{"formula": "Li2SnO3", "sg": "C2/c", "xc": "DFT (r2SCAN)", "ΔHf [eV per atom]": -2.06}
{"formula": "Sc(N3)Cl2", "sg": "P-1", "xc": "r2SCAN+rVV10", "ΔHf [eV per atom]": -1.15}
{"formula": "KNa2Li(SO4)2", "sg": "C2/c", "xc": "DFT (r2SCAN)", "ΔHf [eV per atom]": -1.99}
{"formula": "Hf6RuPb2", "sg": "P-62m", "xc": "DFT (r2SCAN)", "ΔHf [eV per atom]": -0.26}